Computed values

Co3FeSi2 (space group C2/m, No. 12), C2/m order with 41% unlike pairs by PET-OMat-S (machine-learned potential) (remark: doubtful) → energy relative to the C2/m order with 47% unlike pairs 53.58 meV/atom